First-principles data

At the HSE06 hybrid DFT level, Sc substituting for Mo in Mo [Im-3m] (1 in 32) (remark: doubtful: it includes the strain energy of another functional's geometry) shows a substitution energy of 0.00 eV.
At the N12 level, the (100) surface plane of Ca$_{2}$AsH [No. 129] (film thickness 8.7 Å) shows an ionization potential of 2.61 eV.
At the HSE06 hybrid DFT level, a neutral Ga vacancy (5-fold site) in La2Rh4ZnGa3 [P-4m2] (30-atom cell) shows a density of states within about 0.4 eV of the Fermi level of 0.362 states/eV per atom.
According to r2SCAN meta-GGA, ordered MgSn$_{0.5}$Ge$_{1.5}$O$_{3}$ [No. 8] has a hole mass (harmonic mean over directions) of 1.472 m_e and a median energy of the optical transitions of 5.688 eV.